First-principles data

According to HSE06-D3(BJ)//r²SCAN+rVV10 with a ωB97M-V cluster correction, the etch step (*O)3Si(OH) + HF(g) + HF(g) → (*O)3SiF + HF(g) + H2O(g) (HF replacing OH, with a second HF as the proton's relay) on α-quartz SiO2(10-10) with 7.6 vicinal silanols per nm² (simulation box with 1.31 nm² in-plane area) (remark: r2SCAN+rVV10 missed its lab check on barriers) has an activation energy from the adsorbed state of 0.99 eV, a transition-state energy relative to the separated reactants of -0.05 eV, an energy barrier for the back reaction from the adsorbed product complex of 0.88 eV and an overall activation barrier including desorption (largest uphill energy difference from any state to a later one) of 1.09 eV.

According to r²SCAN+rVV10, the etch step (*Si)3SiH + MeOH(g) → (*Si)3Si(OCH3) + H2(g) (MeOH replacing H) on H-terminated Si(111) with one H per top-layer Si atom (periodic surface cell, 1.15 nm² in area) (remark: this method missed its lab check on barriers) has an activation energy from the adsorbed state of 1.46 eV, a transition-state energy relative to the separated reactants of 1.27 eV, an energy barrier of the back reaction from the adsorbed products of 2.01 eV and a maximum energy climb along the path through desorption, from any state to a later one of 1.46 eV.

According to ωB97M-V//r²SCAN+rVV10, the reaction N-H* + HfCp2Me2 → N-Hf(C5H5)2Me* + CH4 (HfCp2Me2 = bis(cyclopentadienyl)dimethylhafnium) on amorphous Si3N4 with 4.3 NH2 and 4.3 NH per nm² (1.16 nm² cell) (remark: r2SCAN+rVV10 missed its lab check on barriers; its edge-sharing tetrahedra may be unusually reactive; one patch of a glass that a learned potential made; the slab has a lower form) has an activation barrier from the adsorbed state of 1.11 eV and a transition-state energy relative to the separated reactants of 0.13 eV.

According to HSE06-D3(BJ)//r²SCAN+rVV10, the reaction H* + H* → H2(g) (recombinative desorption) at two neighbouring rebonded atoms at a step's foot (Ge-H and Ge-H) on otherwise Cl-covered Si(001)-2×1 with rebonded SB steps (4.73 nm² cell) (remark: r2SCAN+rVV10 missed its lab check on barriers; a state with two lone dangling bonds may have a lower, spin-polarized form) has an E_act of 1.68 eV, a reverse barrier height with respect to the products in their adsorbed state of 0.03 eV and an overall barrier height, largest energy difference between any state and a later, higher one, counting desorption of 1.74 eV.